Simulation summary

- cyclo-C(CH3)(O)CHCHCHCH adsorption structure on Ru(0001): rev-vdW-DF2 Bader charge on the adsorbate (net) -0.77 e, adsorption-induced work function shift Δφ for a surface area of 1.02 nm² per adsorbate -0.78 eV, highest-frequency harmonic mode of the adsorbate 3056 cm-1